Calculated properties

According to DFT (PBEsol), orthorhombic tritantalum pentanitride (remark: the highest of several in any direction) has a νLO(Γ) of 934 cm-1.
According to DFT (PBEsol), chalcopyrite CuGaS2 [I-42d] (remark: the highest of several in any direction) has a νLO(Γ) of 381 cm-1.
At the BLYP level, spinel cadmium dichromium tetraoxide (remark: the highest of several) shows a νLO(Γ) of 602 cm-1.
At the r2SCAN+D4 level, 1T-platinum disulphide (remark: the highest of several in any direction) shows a νLO(Γ) of 328 cm-1.
According to RPBE, Al2W3O12 [Pbcn] (remark: the highest of several in any direction) has a νLO(Γ) of 1000 cm-1.
At the revPBE level, sulvanite Cu3VS4 [P-43m] (remark: the highest of several) shows a νLO(Γ) of 438 cm-1.
At the DFT (PBE) level, anatase titanium(IV) oxide [#141] (remark: the highest of several in any direction) shows a νLO(Γ) of 815 cm-1.
At the r2SCAN+U level, inverse spinel NiFe2O4 [Imma] (remark: the highest of several in any direction; with HSE06's ε∞) shows a νLO(Γ) of 707 cm-1.
According to DFT (PBE), perovskite KCoF3 [Pm-3m] (remark: the highest of several) has a νLO(Γ) of 460 cm-1.
At the DFT (PBE) level, rock-salt NbC [Fm-3m] (remark: the same as its TO mode, since it is a metal in this method) shows a νLO(Γ) of 517 cm-1.
According to revPBE, orthorhombic PdSe2 [Pbca] (remark: it relaxed far from the starting structure; the highest of several in any direction) has a νLO(Γ) of 241 cm-1.
According to HSEsol, Mg3Al2Si3O12 [Ia-3d] (remark: the highest of several) has a νLO(Γ) of 1078 cm-1.